## infinite-layer CuO2Sr, element: Cu
PBEsol+U+V results
mean U by linear response: 9.81 eV
mean V to the ligands by linear response: 1.25 eV
d share of the valence-band top by PBEsol+U+V: 4 %

## La2O4 (C2/m), interstitial sulfur (S_{i})
the study of a defect (r²SCAN, against HSE06's band edges) results
defect's formation energy in mid-gap, under the growth that favours it: 9.17 eV
interstitial's formation energy in mid-gap, from its element: 2.25 eV

## Ba4Nb2O9 (P63/m)
hybrid DFT (HSE06) results
computed band gap: 5.2 eV

## Ba6Mn5O16 (Cmce)
r²SCAN+rVV10 results
largest atomic moment: 2.38 μB
magnetisation: 0.00 T
lead of parallel spins over the best other order: -80 meV per magnetic atom

## Nb(NS2)8(AsF6)7F6 (C2/m)
rev-vdW-DF2 results
computed band gap: 2.4 eV

## CdCu2In2Se5 (C2221)
DFT (r2SCAN) results
volume: 25 Å³/atom

## Na6CdCl8 (Fm-3m)
hybrid DFT (HSE06) results
computed band gap: 5.6 eV

## hcp titanium
DFT (r2SCAN) results
density: 4.59 g/cm³
cohesive energy: 4.67 eV/atom
states at Fermi level: 0.811 per eV per atom
experiment: density = 4.51 g/cm³ (α, hcp, 293 K), cohesive energy = 4.85 eV per atom (0 K)